First-principles data

| formula | space group | system | theory | remark | result |
|---|---|---|---|---|---|
| Ca2AuB | R3m, #160 | on the lattice of Ca2IrB | HISS+SOC | doubtful | Fermi-surface average of vF 5.317 10⁵ m/s |
| ScAgZnAl | F-43m, #216 | +2% biaxial strain in the (001) plane | r2SCAN meta-GGA | - | Fermi-surface average of vF 8.135 10⁵ m/s; strain energy 3.098 meV per atom; direction-averaged in-plane stress σip (positive for tension) 1.818 GPa |
| Ag3Al | Cmmm | on the lattice of Zn3Al | LDA (VWN) | doubtful | Fermi-surface average of vF 9.719 10⁵ m/s |
| ZrS | P4/nmm, #129 | +1.6% biaxial strain in the (110) plane | rSCAN | doubtful | Fermi-surface average of vF 4.675 10⁵ m/s |
| LaBr2 | R3m | +2.4% biaxial strain in the (0001) plane, other dimensions held | DFT-LDA | - | Fermi-surface average of vF 0.967 10⁵ m/s |
| AgIn2Sn | P4mm, #99 | - | r2SCAN meta-GGA | doubtful | Fermi-surface average of vF 9.044 10⁵ m/s |
| Pd2PtSn | P4/mmm, #123 | -1.5% biaxial strain in the (001) plane | r2SCAN meta-GGA | - | Fermi-surface average of vF 2.465 10⁵ m/s; strain energy 6.116 meV per atom; direction-averaged in-plane stress σip (positive for tension) -4.141 GPa |
| WFe2Ni | P4/mmm, #123 | at 5 GPa | r2SCAN meta-GGA | - | Fermi-surface average of vF 3.797 10⁵ m/s; spin polarization P close to the Fermi level -50.64 %; largest local spin magnetic moment μ_spin 1.652 μB |
| Zn3Al | P-6m2, #187 | - | DFT (PBEsol) | doubtful | Fermi-surface average of vF 9.418 10⁵ m/s |
| CV2 | P-3m1 | -2.4% uniaxial strain along [11-20] | r2SCAN meta-GGA | doubtful | Fermi-surface average of vF 2.339 10⁵ m/s |
| AuInPd2 | P4mm | - | DFT-LDA | doubtful | Fermi-surface average of vF 7.168 10⁵ m/s |
| BaSbSi | P-6m2, #187 | on the lattice of BaGeSi | SCAN | doubtful | Fermi-surface average of vF 7.905 10⁵ m/s |